TiNiSi4 in R-3m, (11-20)-oriented surface, 7.3 Å slab by RPBE -> density of states within about 0.2 eV of the Fermi level 0.475 states/eV per atom
ordered Ga0.5Al0.5Sb in Cm by PW91 -> density of states within about 0.2 eV of the Fermi level 0.418 states/eV per atom
Mn3Al in Fm-3m, (110) surface, 4.0 Å film by LDA (remark: not the ground state; doubtful) -> density of states within about 0.2 eV of the Fermi level 1.133 states/eV per atom, spin polarisation near the Fermi level -5.16 %, largest spin moment on one atom 2.153 μB
WAs in I41md, (110)-oriented surface, 7.1 Å slab by AM05 -> density of states within about 0.2 eV of the Fermi level 0.583 states/eV per atom
Cr2AsSb in Pmn21, (100) surface, 5.5 Å film by PBEsol -> density of states within about 0.2 eV of the Fermi level 0.603 states/eV per atom, spin polarisation near the Fermi level 47.68 %, largest spin moment on one atom 3.178 μB
bcc Au, (110)-oriented surface, 6.9 Å slab by PBE+rVV10L (remark: doubtful) -> density of states within about 0.2 eV of the Fermi level 0.305 states/eV per atom
WAl12 in Im-3, (001)-oriented surface, 3.8 Å slab by PBEsol (remark: doubtful) -> density of states within about 0.2 eV of the Fermi level 0.652 states/eV per atom
LuRu2Si2 in I4/mmm, (100)-oriented surface, 6.2 Å slab by PBE -> density of states within about 0.2 eV of the Fermi level 0.692 states/eV per atom